{"compound": "Ge5SnS5Te", "space_group": "P3m1", "method": "HSE12s", "calculated energy band gap [eV]": 0.00}
{"compound": "Ba2AuO2Br", "space_group": "R-3m", "method": "SCAN", "calculated energy band gap [eV]": 2.53}